First-principles data

compound & method & result \\
\hline
antifluorite Mg2Si(110) covered by cubic Ir(110), coincidence cell 2 & r²SCAN+rVV10 & shortest distance across 2.26 Å; interface dipole 1.00 eV \\
Fm-3m Pt(100) on Cmcm CaPtO3(010), fit 2 & r²SCAN+rVV10 & shortest distance across 2.98 Å; interface dipole 4.00 eV \\
cubic GaAs(111)A covered by hexagonal SrIn2P2(0001), coincidence cell 2 & r²SCAN+rVV10 & shortest distance across 2.66 Å \\
rhombohedral InSe(0001) covered by fcc Pb(111) & r²SCAN+rVV10 & shortest distance across 3.44 Å; interface dipole -0.501 eV \\
P63/mmc Zr(0001) on Pnma LaCrO3(110) & r²SCAN+rVV10 & shortest distance across 2.08 Å; interface dipole 1.42 eV \\
monoclinic LuNbO4(110) covered by cubic TiC(100) & r²SCAN+rVV10 & shortest distance across 2.12 Å; interface dipole 1.20 eV \\
ε-ZnO2H2(101) covered by tetragonal Nb5Si3(100) & r²SCAN+rVV10 & shortest distance across 2.09 Å; interface dipole 0.0705 eV \\
orthorhombic KNbO3(010) covered by B2 PrMg(110) & r²SCAN+rVV10 & shortest distance across 2.09 Å; interface dipole -0.636 eV \\